- CsCl-type RhIn (space group Pm-3m), -2% biaxial strain in the (001) plane: WC density of states within about 0.2 eV of the Fermi level 0.364 states/eV per atom, mean Fermi velocity 6.128 10⁵ m/s
- BaCu₃In (space group I4mm): LDA density of states within about 0.2 eV of the Fermi level 0.400 states/eV per atom